Calculated properties

crystal & case & theory & mean length of its Si-Si bonds to the surface (before the kick) [Å] & Si-Cl bond length within the group (before the kick) [Å] & pre-recoil total Bader charge of the fragment [e] \\
\hline
Cl-modified Si(100) (6.8 Cl atoms/nm² added to the clean p(2×2) buckled-dimer surface) & recoil ejection of SiCl from the surface, center-of-mass impulse on SiCl along the outward normal, with its Si atom 1.94 Å below the highest atom and 3 Si-Si bonds to the substrate, cell area 1.18 nm², T = 0 K & r2SCAN & 2.37 & 2.06 & -0.05 \\